Calculated properties

We ran PBEsol+SOC on orthorhombic Al5Cr2V2 (Immm, orthorhombic) and found that its density of states within about 0.4 eV of the Fermi level is 0.869 states/eV per atom, its largest spin moment on one atom is 1.125 μB and its largest orbital moment on one atom, in size is 0.003 μB. We ran HSE on V(Sn)⁰ (site 1 of 2) in monoclinic ordered Sn0.25Ge0.75 (C2, monoclinic) (supercell size: 36 atoms) and found that its density of states within about 0.4 eV of the Fermi level is 0.187 states/eV per atom. We ran HSE on Au substituting for Pt (11-fold site) in MnPt5P (P4/mmm) (1 in 20) and found that its density of states within about 0.4 eV of the Fermi level is 0.268 states/eV per atom, its spin polarisation near the Fermi level is 12.76 % and its largest spin moment on one atom is 4.475 μB. When In(Ga) in tetragonal GaFe6Si (P4/mmm, tetragonal) (1 in every 4 substituted) is calculated with r²SCAN, the density of states within about 0.4 eV of the Fermi level is 0.729 states/eV per atom, the spin polarisation near the Fermi level is -44.75 %, the net spin moment of the cell is 54.18 μB and the largest spin moment on one atom is 2.616 μB. We ran GGA-PBEsol on Ge(Si) (next to 8 Fe and 2 Si) in tetragonal Fe5Si3 (I4/mcm, tetragonal) (1 in every 12 substituted) and found that its density of states within about 0.4 eV of the Fermi level is 0.876 states/eV per atom, its spin polarisation near the Fermi level is -34.95 %, its net spin moment of the cell is 30.44 μB and its largest spin moment on one atom is 1.869 μB. We ran TASK on As(Sb) in cubic Cu3SbSe4 (P-43m, cubic) (1 in every 4 substituted) and found that its density of states within about 0.4 eV of the Fermi level is 0.382 states/eV per atom. We ran r2SCAN-L on cubic CrV6Ge (Pm-3, cubic) and found that its density of states within about 0.4 eV of the Fermi level is 0.957 states/eV per atom. We ran r2SCAN+SOC on Nb(Zr) in hexagonal GaNiZr (P-62m, hexagonal) (1 in every 9 substituted) and found that its density of states within about 0.4 eV of the Fermi level is 0.447 states/eV per atom.